First-principles data

[r2SCAN+rVV10, quasi-harmonic to first order] CrCd3Al28Sb32 in P-43m: average linear thermal expansion coefficient at 300 K (dispersion-corrected r2SCAN) = 4.3 ppm/°C, r2SCAN average linear TEC in the range 300–1000 K = 4.9 ppm/°C, mode-averaged Grüneisen parameter at 300 K calculated with the r²SCAN functional = 0.54, constant-volume thermal pressure coefficient at 300 K from the r2SCAN functional = 0.70 MPa/K
[r2SCAN+rVV10, quasi-harmonic to first order] tetragonal Al30CdSiSb32 in P-42m, No. 111: average linear thermal expansion coefficient at 300 K (dispersion-corrected r2SCAN) = 4.4 ppm/°C, r2SCAN average linear TEC in the range 300–1000 K = 5.0 ppm/°C, mode-averaged Grüneisen parameter at 300 K calculated with the r²SCAN functional = 0.56, constant-volume thermal pressure coefficient at 300 K from the r2SCAN functional = 0.72 MPa/K